Simulation summary

| Compound | Space group | System | Method | Computed Eg (direct) [eV] |
|---|---|---|---|---|
| hexagonal SnMoS4 | P-6m2, #187 | P = 1.5 GPa | RPBE | 1.196 |